DFT results

a-InGaZnO (In:Ga:Zn = 4:1:1), Zn atom (bonded to 4 O at 1.89 to 2.13 Å), defect-free quenched configuration #3; r2SCAN with semicore states (remark: such values missed their lab check; a learned potential made the glass); ⁶⁷Zn C_Q 24.2 MHz
gas-phase SiH2Cl2 activation by Ir(acac)(CO)2 via oxidative addition to form IrH(SiHCl2)(acac)(CO)2, acac: acetylacetonate; transition-state theory with Eckart tunneling on PW6B95-D3(BJ)//ωB97X-D3(BJ) (remark: the same calculation in ωB97M-V missed its lab check on rates; may be far slower at low pressure); log₁₀ of the rate coefficient in cm³ molecule⁻¹ s⁻¹ at 100 °C in the high-pressure limit -22.6; log₁₀ of the rate coefficient in cm³ molecule⁻¹ s⁻¹ at 200 °C in the high-pressure limit -21.1; log₁₀ of the rate coefficient in cm³ molecule⁻¹ s⁻¹ at 300 °C in the high-pressure limit -20.0; log₁₀ of the rate coefficient in cm³ molecule⁻¹ s⁻¹ at 400 °C in the high-pressure limit -19.3
aqueous reaction of water with the ZrO2 model cluster ZrF3-OZr(OH)3 that breaks the Zr–O bond, neat H₂O, hydrolytic route, 3 added explicit H₂O; ωB97M-V/SMD//B3LYP-D4 (remark: this method missed its lab check; the metal has fewer neighbors than in many solids, so may react far more easily than its film; the metal may hold too few waters; ωB97M-V's barriers on metals are below measured ones; forms with a further bridge, which can be much lower, were left out); Gibbs energy of activation at 25 °C taken as the largest increase from the reactants or any preceding minimum 44.5 kJ/mol; log₁₀(k_TST/s⁻¹) per bond (pure H₂O, 25 °C) 5.0
a-InGaZnO (In:Ga:Zn = 2:1:1), In atom (with a share of the trapped electrons; neighbours O at 2.07, 2.17 and 2.18 Å; nearest metal In at 2.97 Å; 4.15 Å from the defect) at interstitial H (charge -1; as a hydroxyl; nearest metals Zn at 2.4 Å, Zn at 2.5 Å, In at 2.6 Å, In at 2.8 Å and In at 3.0 Å); r2SCAN (remark: a learned potential made the glass; metals trap two of the electrons, and in HSE06 such forms are almost never as stable as charge +1); excess s-electron population in the atomic sphere over that of the same atom in the absence of the defect 0.16
amorphous indium zinc oxide with an atomic In:Zn ratio of 1:3, Zn atom (neighbours O at 1.89, 1.98, 2.03 and 2.06 Å; H at 1.98 Å; nearest metal Zn at 2.95 Å; 1.98 Å from the defect) at interstitial H (charge 0; as H on metal; nearest metals Zn at 1.8 Å, Zn at 2.0 Å, In at 2.3 Å, In at 3.0 Å and Zn at 3.1 Å); r2SCAN (remark: a learned potential made the glass; the structure isn't a minimum in HSE06; this form is never the stable one in HSE06); s-orbital spin population in the atom's PAW sphere -0.007 electrons; p component of the local spin magnetization in the PAW sphere -0.001 electrons; d contribution to the atomic spin moment inside the PAW sphere 0.030 electrons
O + O system (two neutral atoms in free space), lowest state identified, spin-unrestricted SCF; scalar-relativistic r2SCAN; expectation value of S² at a separation of 0.3 Å 2.00; expectation value of S² at a separation of 0.35 Å 2.00; expectation value of S² at a separation of 0.4 Å 2.00; expectation value of S² at a separation of 0.45 Å 2.00; expectation value of S² at a separation of 0.5 Å 2.00; expectation value of S² at a separation of 0.6 Å 2.00
dimerized Si0.5Ge0.5(100)-(2×1) with all dimer atoms singly capped by hydrogen, etch step (*Si)2(*SiH)Ge(OH) + H2O(g) → (*Si)2Ge(OH)2 + *SiH2 (H2O breaking the Ge-Si dimer bond), central Ge with r(Ge–O) = 1.81 Å and r(Ge–Si) = 2.40, 2.42, 2.46 Å before reaction, scissile bond 2.46 Å, A_cell = 1.22 nm²; HSE06-D3(BJ)//r2SCAN+rVV10 (remark: its k-points omit Γ, so the gap may be too wide; one random arrangement of the alloy); calculated initial thin-slab band gap including surface states 2.05 eV; E_HOMO (slab, before reaction, vs. vacuum) -5.31 eV; lowest unoccupied orbital energy of the initial slab on the absolute vacuum scale -3.26 eV; calculated thin-slab bandgap (transition state, surface states included) 2.02 eV; calculated band gap of the thin slab with adsorbed products, including surface states 2.09 eV
O solute atom at a CSL interface of Mo(110) and Ti(0001), area per solute 1.05 nm², surface cell ratio 15:14, relative rotation 0.4°, residual Ti strain 1.4% / -0.6%; PBEsol (remark: the same calculation in r2SCAN missed its lab check; an idealized interface, with no sites tried inside the Ti; the partner has distorted; a lower, rearranged form isn't counted); change in Griffith work of interfacial separation per solute atom (Rice-Wang, negative if embrittling), solute on the molybdenum fracture surface 0.57 eV
amorphous Si3N4 with 4.3 NH2 and 4.3 NH per 100 Å² of surface, methoxo(methyl)bis(methylcyclopentadienyl)hafnium adsorbed on a full inhibitor layer of acetic acid (bound by AcOH + NH2* → C2H3O2* + NH3; 4.3 per nm²), 1.16 nm² supercell, gas pressure 10 Pa; transition-state theory on optB88-vdW//r2SCAN+rVV10 (remark: not checked against measurements; one patch of a glass that a learned potential made; the slab has a lower form; with estimated vibrations); log10 of the equilibrium site occupancy (fraction of sites) by the intact molecule at 250 °C, neglecting reactions -5.1
zincblende GaP (space group F-43m), point defect Ru_Ga, total magnetic moment 2 μB for q = -1 and 3 μB for q = -2; DD-r2SCAN (remark: the spin is unsure; such barriers missed their lab check, and real ones can be far lower); classical thermal barrier for electron capture from the 1D configuration-coordinate model, starting charge state -1 0.19 eV; Marcus barrier for conduction-band electron capture by the -1 charge state 0.16 eV
C2/m β-Ga2O3 with 4.17% Hf-for-Ga substitution (1.6×10²¹ dopants per cm³), neutral impurity under periodic boundary conditions, site surrounded by 6 O, site-symmetry group m (C_s), cell held at the undoped r2SCAN lattice, without spin-orbit coupling; r2SCAN (remark: the same calculation in HSE06 missed its lab check); calculated shift in band-gap energy when the undoped host is given as many electrons, balanced by a uniform positive background charge -0.020 eV; optical band gap widening (undoped host, same electron concentration, jellium background) 1.356 eV; optical mass of the pristine host at the same free-electron density with compensating jellium 0.483 m_e; bare free-carrier plasmon energy of the impurity-free host with the same number of added electrons in jellium 2.13 eV
SiFN(CH3)2(ads) → SiN(CH3)2(ads) + F(ads) on Si-terminated RhSi(011) (MnP type, axes b < a < c); optB88-vdW//rev-vdW-DF2 (remark: not checked against measurements); ΔE of reaction with adsorbates at infinite separation 0.36 eV
C solute at the coincidence interface between Ru(0001) and Ti(0001), area per solute 1.01 nm², surface cell ratio 16:13, relative rotation 13.9°, residual Ti strain 2.2% / 2.2%; PBEsol (remark: the same calculation in r2SCAN missed its lab check; an idealized interface, with no sites tried inside the Ti; a lower, rearranged form isn't counted; the conductor would break within itself first); change in Griffith work of interfacial separation per solute atom (Rice-Wang, negative if embrittling), solute on the ruthenium fracture surface 0.47 eV
HBr/In2O3(111) (bixbyite phase, coverage 3.4 nm⁻², clean starting surface), periodic surface cell, 1.78 nm² in area; r2SCAN+rVV10 (remark: from a provisional projection); mean ICOHP in the starting surface of the indium–oxygen back bonds that remain intact, surface In subsequently bonded to 1 added Br -3.83 eV; mean ICOHP of the intact In–O back bonds after modification, for surface In bonded to 1 added Br -3.40 eV
Cl on O's site in amorphous InGaZnO4 of low density (5.24 g/cm³), at an O site originally bonded to Ga at 1.82 Å, Zn at 1.90 Å, In at 2.11 Å, Fermi level at the conduction band minimum, against ½Cl2 and ½O2; HSE06 (remark: a learned potential made the glass; not checked against measurements; one site in one model); formation energy at charge +1 1.76 eV
gas-phase dissociation RuCp(SiH3)(CO) → RuCp(CO) + SiH3; B2GP-PLYP-D3(BJ)//ωB97X-D3(BJ) (remark: not checked against measurements); BDE at 0 K 3.83 eV
amorphous SiO2 surface bearing 4.1 OH groups per nm², HfCl4 adsorbed on a full inhibitor layer of trimethoxy(phenyl)silane (bound by SiPh(OMe)3 + H* → SiC8H11O2* + CH4O; 2.1 per nm²), less one molecule per cell,, 1.45 nm² of surface per supercell; transition-state theory on rev-vdW-DF2//r2SCAN+rVV10 (remark: not checked against measurements; one patch of a glass that a learned potential made; the reference layer relaxed to a lower form; the slab has a lower form; with estimated vibrations); Arrhenius activation energy for molecular desorption (250 °C) 1.14 eV; log10 of the rate coefficient for molecular desorption in s⁻¹ at 150 °C 4.0; log10 of the rate coefficient for molecular desorption in s⁻¹ at 250 °C 6.6; log10 of the rate coefficient for molecular desorption in s⁻¹ at 350 °C 8.4
4H-SiC, point defect Sb_Si, at the 2b Wyckoff position with 4 C nearest neighbours, average distance 1.89 Å; r2SCAN with HSE06 band edges (remark: a further charge may be stable; this method missed its lab check); q_max (stable charge states) 1 e; minimum stable charge state 0.00 e
interstitial H near the interfaces of SiO2 on 4H-SiC(0001) and (000-1), 1.0 Å into the 4H-SiC from interface 1, the Si face, (0001), of 4H-SiC against SiO2, bonded to 1 C + 1 Si at charge +1, bonded to 3 Si at charge -1; HSE06 (remark: one site in one model; shallow levels aren't counted; its depth differs with its charge); trap charge state in equilibrium with E_F at E_v of 4H-SiC 1 e; equilibrium charge state at E_F = E_C in 4H-SiC -1 e
gas-phase reaction GaMe2(NHEt) → GaMe2 + NHEt; ωB97M-V//PBE0-D3(BJ) (remark: not checked against measurements); BDE_298 358.7 kJ/mol; Gibbs free energy of reaction at 298 K and 1 bar 307 kJ/mol; Gibbs free energy of reaction at 500 K and 1 bar 270 kJ/mol; Gibbs free energy of reaction at 700 K and 1 bar 233 kJ/mol
interface between bcc Mo(110) and CsCl-structured RhAl(110), stack given from the bottom up, 4/2 in-plane cell matching, maximum strain 2.9%, parallel close-packed rows; r2SCAN (remark: this method missed its lab check; an idealized interface); W_ad of the Mo/RhAl interface with Mo below 4.52 J/m²
clean Co(0001), reaction MoO2Cl2 → MoO2Cl* + Cl* at a full inhibitor layer of acetylacetone (enol) (bound by Hacac → C5H7O2* + ½ H2; 2.7 per nm²), 1.47 nm² of surface per supercell; r2SCAN+rVV10 (remark: not checked against measurements); reaction energy to the adsorbed products, relative to the separated reactants -0.56 eV
1T-HfS2 (space group P-3m1), point defect Sn_S; r2SCAN+rVV10 (remark: the spin is unsure); number of unpaired electrons (q = +4) 0.0; number of unpaired electrons (q = +2) 2
amorphous gallium zinc oxide with an atomic Ga:Zn ratio of 1:2, O atom (bonded to 2 Ga and 1 Zn; 3.05 Å from the defect) at an O vacancy (charge 0; the missing O was bonded to 1 Ga and 3 Zn; nearest metals Zn at 1.5 Å, Ga at 1.7 Å, Zn at 2.0 Å, Zn at 3.1 Å and Zn at 3.2 Å); r2SCAN (remark: not checked against measurements; a learned potential made the glass; with the core hole its sign may differ); initial-state O 1s core-level shift (CLS) from the mean O binding energy in the defect-free film 0.05 eV; O 1s binding energy shift in the initial-state approximation, relative to the same atom without the defect -0.04 eV